Within PBEsol on HSE06 geometries, N on O's site in anatase TiO2 in I41/amd (charge +2, spin 1/2, about Cs symmetry, nucleus: Ti with 5 O at 1.84 to 1.96 Å and 1 N at 2.08 Å, 2.08 Å from the atom with the most spin) (remark: this charge is never the stable one) is found to have an A_iso(⁴⁷Ti) of 2.56 MHz, an A_dip(⁴⁷Ti) (A∥ = A_iso + 2A_dip) of 0.25 MHz, a quadrupole coupling constant eQV_zz/h for titanium-47 of 35.3 MHz and a spin density integrated over the atom's Voronoi cell of 0.002 electrons.